Calculated properties

compound & symmetry & system & method & remark & result & measured \\
\hline
rutile titanium(IV) oxide & P4₂/mnm & (100) slab, 11.5 Å thick layer & PW91 & doubtful: it includes the strain energy of another functional's geometry & surface energy γ 0.65 J/m² & TiO2 (rutile, P42/mnm): mean surface energy = 2.2 J/m² (surface enthalpy) \\
PtCu₂ & P2₁/m & (010) slab, 6.7 Å thick layer & DFT (r2SCAN) & - & DOS near EF (about ±0.2 eV) 0.458 states/eV per atom & - \\
CsKSe & F-43m & (110) slab, 8.5 Å thick layer & DFT (PBEsol) & - & mean distance to the closest neighbouring atom 3.364 angstrom; slab thickness between the outermost nuclei 6.168 angstrom; smallest interatomic separation 3.270 angstrom & - \\
InGaSbBi & R3m & - & PW91 & doubtful & DOS near EF (about ±0.4 eV) 0.115 states/eV per atom & - \\